First-principles data

| Formula | Symmetry | Method | Remark | Excess enthalpy over a mechanical mixture of Fm-3m HfTaMn2 and Fm-3m HfTaRu2 [meV atom⁻¹] |
|---|---|---|---|---|
| Hf4Ta4MnRu7 | P-43m | HSE06 | doubtful: it includes the strain energy of another functional's geometry | -46.97 |